With PBEsol ΔSCF on r2SCAN+rVV10 geometries, we obtain for a surface Ru atom (bonded to 9 Ru, and to Al of the adsorbate; level with the adsorbate-free surface's top heavy atom) beside intact adsorbed AlMeCl2 on bare Ru(0001) (coverage 0.99 per nm²) (remark: its lab check passed, but had no case like this; at best metastable, as a reacted form is lower) a BE(Ru 3d5/2) relative to the Fermi edge with single-line experimental calibration of 279.54 eV and a XPS chemical shift of Ru 3d5/2 from the substrate component of -0.45 eV.